Calculated properties

| formula | symmetry | theory | result |
|---|---|---|---|
| GeWO5 | #85 | r²SCAN+U+rVV10 | modulus of rigidity (G) 58 GPa; tensile modulus 137 GPa |
| AcRh | P63/mmc | DFT-PBEsol | average volume per atom 26.1 A^3/atom |